Calculated properties

Within PBEsol, MnFeCo3Ni3 (P4mm) (+1% uniaxial strain along [110]) is found to have a mean transverse strain of -0.254 %.
Within LDA, VTiCN (R3m) (-1.5% uniaxial strain along [0001]) is found to have a mean transverse strain of 0.373 %.
Within PBE, Co2Pd (P-3m1) (-1.5% uniaxial strain along [0001]) is found to have a mean transverse strain of 0.386 %.
ordered Al3Si0.5Ge0.5 (P-6m2) (+1.5% uniaxial strain along [1-100]) was studied in PBE, where its mean transverse strain equals -0.496 %.
Si2VMo2N5 (R3m) (+1.5% uniaxial strain along [0001]) was studied in PBEsol, where its mean transverse strain equals -0.236 %.
Within PBE, 27R-SiC (R3m) (-1.5% uniaxial strain along [1-100]) is found to have a mean transverse strain of 0.220 %.
Within PBE, Mn3Fe3GaSi (R3m) (+1.5% uniaxial strain along [0001]) (remark: doubtful) is found to have a mean transverse strain of -0.248 %.
ordered Ta0.5Nb0.5N (P-6) (-1.5% uniaxial strain along [0001]) was studied in PBE, where its mean transverse strain equals 0.313 %.